Compound; Symmetry; Case; Functional; Result; expt.
body-centered tetragonal tin; I4/mmm, #139; -; PW91; DOS within ~0.4 eV of EF 0.556 states/eV per atom; -
W3VS8; P-6m2, #187; (0001) plane strained biaxially by -2.25%; PBE+D3(BJ); "DOS within ~0.4 eV of EF 0.178 states/eV per atom; electron spin polarization in an energy window around EF -15.31 %; maximum local spin moment 0.631 Bohr magnetons; energy difference ΔE with respect to the unstrained lattice 16.56 meV atom⁻¹; mean in-plane stress (negative in compression) -6.951 GPa"; -
MnPtTe2; P-3m1, #164; -1.5% axial strain in the [11-20] direction; DFT (PBE); "DOS within ~0.4 eV of EF 0.655 states/eV per atom; maximum local spin moment 3.628 Bohr magnetons; energy difference ΔE with respect to the unstrained lattice -0.479 meV atom⁻¹; uniaxial normal stress (compression negative) 0.255 GPa"; -
Ta2NbN3; Imm2, #44; -1.5% axial strain in the [010] direction; DFT (PBE); DOS within ~0.4 eV of EF 0.087 states/eV per atom; -
Ti4Pt3CoSi8; Pm, #6; -; BLYP; DOS within ~0.4 eV of EF 0.624 states/eV per atom; -
ReMoO6; P4/nmm, #129; (001) plane strained biaxially by -1.5%; DFT (PBE); "DOS within ~0.4 eV of EF 0.186 states/eV per atom; energy difference ΔE with respect to the unstrained lattice 8.874 meV atom⁻¹; mean in-plane stress (negative in compression) -7.073 GPa"; -
WCo; Pm-3m; -; DFT (LDA); "DOS within ~0.4 eV of EF 1.589 states/eV per atom; maximum local spin moment 0.685 Bohr magnetons"; -
Zr2TiSnS8; P2/m, #10; -; rSCAN; DOS within ~0.4 eV of EF 0.082 states/eV per atom; -
Mo2V2S7Te; P3m1, #156; (0001) plane strained biaxially by -2%; PBE+D3(BJ); "DOS within ~0.4 eV of EF 0.376 states/eV per atom; electron spin polarization in an energy window around EF -16.67 %; maximum local spin moment 0.710 Bohr magnetons; energy difference ΔE with respect to the unstrained lattice 10.77 meV atom⁻¹; mean in-plane stress (negative in compression) -4.788 GPa"; -
MnZn3; P4/mmm; +1.6% biaxial strain in the (001) plane, other dimensions held; DFT (LDA); "DOS within ~0.4 eV of EF 0.473 states/eV per atom; maximum local spin moment 2.715 Bohr magnetons"; unstrained MnZn3 (α): ordered moment 2.5 μB (for Mn, neutron diffraction)
W2MoReS8; P3m1, #156; (11-20) plane strained biaxially by +1.6%; optB88-vdW; DOS within ~0.4 eV of EF 0.256 states/eV per atom; -
Ge2InGa3S8; C222; on the lattice of Ge2BiGa3S8; DFT (PBE); DOS within ~0.4 eV of EF 0.244 states/eV per atom; -